| crystal | symmetry | case | method | remark | result | experiment |
|---|---|---|---|---|---|---|
| BaSrTi2O6 | I4mm | - | HSE06 hybrid DFT | - | magnetic moment 0.00 Bohr magnetons per atom | - |
| (31-2)-oriented LiTi<sub>4</sub>N<sub>5</sub> surface | C2/m | - | r2SCAN meta-GGA | - | E<sub>surf</sub> 1.34 J/m2 | - |
| HfCu2 | P6/mmm | - | r2SCAN meta-GGA | - | formation energy from the elements -0.14 eV/atom | - |
| BiInTe2 | R-3m | (10-14) surface | r²SCAN+rVV10 | - | work function Φ 4.04 eV | - |
| Cr<sub>5</sub>Si | Cmmm | ISPIN = 1 | r2SCAN meta-GGA | - | average volume per atom 11.3 Å³ per atom | - |
| Al5Cu7Dy | Imm2 | - | r2SCAN meta-GGA | - | mean E<sub>vac</sub> for a set of vacancies 1.01 eV | - |
| AgCdGaTe<sub>3</sub> | Cm | - | HSE06 hybrid DFT | - | calculated smallest direct band-gap energy E<sub>g</sub>,dir 0.74 eV; calculated E<sub>g</sub> (with SOC) 0.59 eV | - |
| BaGeSi<sub>3</sub>O<sub>9</sub> | P-6c2 | - | an optimally tuned hybrid (PBE-based) | - | tuned short-range exact-exchange mixing parameter 33.4 %; Wannier function spread (tuning orbital) 0.82 Å² | - |
| Ba<sub>3</sub>Mo<sub>2</sub>O<sub>9</sub> | R-3c | potassium replacing barium | the study of a defect (r²SCAN, against HSE06's band edges) | - | ΔH<sub>f</sub> of the defect at E<sub>F</sub> = E<sub>VBM</sub> + E<sub>g</sub>/2 in its most favorable growth limit 0.70 eV | - |
| KPrSe<sub>2</sub> | R-3m | - | r²SCAN+rVV10 | - | formation energy from the elements -2.03 eV/atom | - |
| (010)-oriented Sr<sub>3</sub>MoN<sub>4</sub> surface | Pbca | - | r2SCAN meta-GGA | - | E<sub>surf</sub> 0.85 J/m2 | - |
| (100)-oriented HfAu<sub>3</sub> surface | Pmmn | - | r²SCAN+rVV10 | - | work function Φ 4.88 eV | - |
| iridarsenite (IrAs2) | P21/c | (100) surface | RPBE | - | energy of adsorption of CO (GGA-RPBE) -1.18 eV | - |
| FeTi16Sn3O40 | P1 | - | HSEsol | - | average volume per atom 10.4 Å³ per atom | - |
| marcasite-type RuP2 | Pnnm | (101) surface | the study of adsorption in HSE06+D4 (starting from r²SCAN's structures) | - | CO adsorption energy (HSE06+D4) -2.08 eV | - |
| rhombohedral LiNbO<sub>3</sub> | R3c | - | an optimally tuned hybrid with spin-orbit coupling | - | calculated energy band gap 5.57 eV | band gap 4.19 eV (ultraviolet reflectivity) |
| M'-fergusonite HoTaO<sub>4</sub> | - | - | HSE06 hybrid DFT | - | formation energy from the elements -3.41 eV/atom | - |
| (010)-oriented Zn<sub>8</sub>CrTa<sub>15</sub>N<sub>32</sub> surface | P1 | - | r2SCAN meta-GGA | may be polar | E<sub>surf</sub> 1.56 J/m2 | - |
| CdIn<sub>2</sub>SiAs<sub>4</sub> | I-42m | - | HSE06+D3 | - | formation energy from the elements -0.21 eV/atom | - |
| Zr4BN3 | Pm-3m | - | r2SCAN meta-GGA | - | magnetic moment 0.00 Bohr magnetons per atom | - |
| Ir<sub>8</sub>C | Fm-3m | ISPIN = 1 | r2SCAN meta-GGA | - | formation energy from the elements 0.31 eV/atom | - |
| Li<sub>2</sub>BaS<sub>2</sub> | I4/mmm | - | r²SCAN+rVV10 | - | magnetic moment 0.00 Bohr magnetons per atom | - |
| HfZr2O | Pnna | (010) surface | r²SCAN+rVV10 | - | work function Φ 4.21 eV | - |
| MnAl3 | I4/mmm | - | r2SCAN meta-GGA | - | root mean square Fermi velocity 4.78 10⁵ m/s; a-axis plasma frequency 4.27 eV; Drude plasma frequency for E ∥ b 4.27 eV; c-axis plasma energy ħω_p 3.36 eV | - |